First-principles data

Calculations on a neutral O vacancy in PaVO5 [Pbcm] with PBEsol yield a vacancy-induced change in total magnetic moment of 1.45 μ_B.